Calculated properties

Formula & Space group & Theory & Elastic-constant Debye temperature T$_D$ [K] \\
\hline
LuGaO$_3$ & Imma & DFT (PBEsol) & 371.6 \\